{"compound": "NiCoSi", "space_group": "P4/nmm, #129", "system": "using the RuCoSi cell parameters", "method": "MACE-MPA-0 (machine-learned potential)", "shear modulus (Hill average) [GPa]": 44.75, "Young's modulus (Hill average) [GPa]": 122.2, "elastic constant C11 [GPa]": 174.6, "elastic constant C12 [GPa]": 127.3, "elastic constant C13 [GPa]": 123.2, "elastic constant C33 [GPa]": 290.6}
{"compound": "Mn₂V₃AlS₈", "space_group": "R-3m, #166", "method": "r2SCAN", "energy of formation [eV per atom]": -1.21}